r²SCAN gives Ga2Au8Y (#12) a mean atomic volume of 18.5 Å³ per atom.
r²SCAN predicts that ZrYP (#139) has a mean atomic volume of 20.9 Å³ per atom.
r²SCAN+U+rVV10 gives FeMg2I6 (#12) a mean atomic volume of 33.6 Å³ per atom.
r²SCAN predicts that Rh2NiMg8 (#12) has a mean atomic volume of 17.2 Å³ per atom.